With DFT (PBEsol), we obtain for SrZrAu2 (P4/mmm, no. 123) (in the SrZrPd2 lattice) a density of states within about 0.2 eV of the Fermi energy of 0.938 states/eV per atom. With DFT (PBEsol), we obtain for YSc2AlN4 (R3m, no. 160) (remark: doubtful: the gap is so narrow that the bands may be crossed or inverted) a calculated band-gap energy of 0.11 eV. Calculations on Cd4SSeTe2 (R3m, no. 160) (P = 3 GPa) with DFT (PBEsol) yield a cell volume per atom of 22.9 Å³ per atom. Calculations on TaNi (P4/mmm, no. 123) with AM05 yield a frequency of the lowest Γ-point optical mode (negative values denote imaginary frequencies) of 183.8 cm⁻¹. With HSE06 hybrid DFT, we obtain for Si2Te (Cmcm) (at 8 GPa) a density of states within about 0.2 eV of the Fermi energy of 0.134 states/eV per atom. With revPBE0, we obtain for CsK2Rb2F5 (C2/m) a calculated minimum direct band gap of 8.798 eV. Calculations on NaCaAlH6 (F-43m, no. 216) with DD-r2SCANH yield a calculated band-gap energy of 4.36 eV. Calculations on ZnCdAs2O7 (Cc) with WC yield a calculated band-gap energy of 1.90 eV. Calculations on KSc2NbO6 (R3) with OFR2 (remark: doubtful) yield an electron effective mass m* of 3.21 m₀. Calculations on Ge2AlTaO6 (Pmm2, no. 25) with r2SCAN meta-GGA yield a volumetric mass density of 6.305 g/cc, a mean nearest-neighbour (NN) spacing of 1.881 Å, a lattice parameter a of 3.785 Å, a unit cell dimension b of 7.639 Å, a lattice parameter c of 4.092 Å and a mean bond length between the Ge site and its 12 nearest neighbours of 2.715 Å. Calculations on ZrMo2SiC4 (P3m1, no. 156) (under biaxial strain of -0.5% in the (10-10) plane) with PET-OMat-S (machine-learned potential) (remark: without LO-TO splitting) yield a highest Γ-point phonon frequency of 742 cm⁻¹. Calculations on TiPtS2Se2 (P-3m1, no. 164) (P = 1.5 GPa) with rVV10 yield a density of states within about 0.2 eV of the Fermi energy of 0.231 states/eV per atom. Calculations on rhombohedral InSe with DFT-LDA yield a frequency of the lowest Γ-point optical mode (negative values denote imaginary frequencies) of 39.34 cm⁻¹. With DFT-LDA, we obtain for HfPd3Zn2 (P4/mmm, no. 123) (in the NbPd3Zn2 lattice) a density of states within about 0.2 eV of the Fermi energy of 0.377 states/eV per atom. Calculations on ordered Hf0.75Ti0.25Zn (Im-3m, no. 229) with DFT (PBEsol) yield a ΔE_f of -0.20 eV atom⁻¹. With DFT (PBEsol), we obtain for CoAuSn4 (P4/mmm, no. 123) a frequency of the lowest Γ-point optical mode (negative values denote imaginary frequencies) of 62.23 cm⁻¹, a ρ_ph(300 K) in the ab plane of 17.72 μΩ-cm, a ρ_ph(300 K) along c of 16.66 μΩ-cm, an electron-phonon coupling constant λ of 0.337 and an electron mean free path λ (300 K) of 9.091 nm. With r2SCAN meta-GGA, we obtain for PbSn2Se3 (P-3m1, no. 164) (remark: without LO-TO splitting) a highest Γ-point phonon frequency of 158 cm⁻¹. Calculations on BaZnCuSi (R3m, no. 160) with DFT (PBEsol) yield a calculated band-gap energy of 0.00 eV. With HSE06 hybrid DFT, we obtain for CaAgCuSi2 (I-4m2, no. 119) (P = 3 GPa) a cell volume per atom of 17.3 Å³ per atom. With r2SCAN+rVV10, we obtain for CuAgIn (Cc) (remark: doubtful: the cell and its end members may not have kept one structure) an energy relative to the composition-weighted average of Ag2In and Cu2In in their C2/c forms of 19.13 meV atom⁻¹. With DFT (PBEsol), we obtain for Ti2Al2CN (Imm2, no. 44) a cell volume per atom of 12.0 Å³ per atom. Calculations on CsAgS (P63/mmc) (on the lattice of RbAgS) with HSE06 hybrid DFT yield a calculated band-gap energy of 1.80 eV. With HSE06 hybrid DFT, we obtain for ordered Zn0.8Hg0.2O (I4/m, no. 87) a ΔE_f of -1.08 eV atom⁻¹. Calculations on Mg2Pb3S3Se2 (R-3m, no. 166) (under biaxial strain of +2% in the (10-10) plane) with MACE-MPA-0 (machine-learned potential) yield a cell volume per atom of 25.1 Å³ per atom. With DFT (PBEsol), we obtain for SnSi2Ge3 (Cm, no. 8) a cell volume per atom of 23.5 Å³ per atom. Calculations on ordered In0.75Al0.25Sb (Pmm2, no. 25) with PET-OMat-S (machine-learned potential) yield a mean κ_lat (T = 300 K) of 8.744 W/(m K) and an isotopically pure lattice thermal conductivity κ_pure at 300 K, averaged over x, y and z of 8.783 W/(m K). With DFT (PBEsol), we obtain for Nb2MoAu2 (I4/mmm, no. 139) a bulk resistivity at room temperature of 31.6 μΩ-cm. With DFT (PBEsol), we obtain for PtNiAl2 (P4/mmm) a calculated band-gap energy of 0.00 eV. Calculations on Ni2Au (I4/mmm) with rSCAN (remark: doubtful: it includes the strain energy of another functional's geometry) yield a ΔE_f of 0.12 eV atom⁻¹. Calculations on Sr2HfS4 (Pbam, no. 55) (+0.5% uniaxial deformation along [010]) with DFT (PBEsol) yield a frequency of the lowest Γ-point optical mode (negative values denote imaginary frequencies) of 21.41 cm⁻¹, an ε_∞ (isotropic average) of 6.252 and a polarization-averaged long-wavelength refractive index of 2.500. With MS-PBEl, we obtain for Pb3HgSn2Te6 (Amm2, no. 38) a density of states within about 0.4 eV of the Fermi energy of 0.281 states/eV per atom. Calculations on AlBN2 (P3m1, no. 156) with DFT (PBEsol) yield a frequency of the lowest Γ-point optical mode (negative values denote imaginary frequencies) of 301.5 cm⁻¹, a mean κ_lat (T = 300 K) of 31.37 W/(m K), a basal-plane (⊥ c) lattice thermal conductivity at T = 300 K of 26.48 W/(m K), a lattice thermal conductivity parallel to c (300 K) of 41.17 W/(m K) and an isotopically pure lattice thermal conductivity κ_pure at 300 K, averaged over x, y and z of 31.66 W/(m K).